Computed values

Q: What does HSE06 give for BaSnSr (Pnma)?
A: The calculated bandgap energy is 0.4 eV.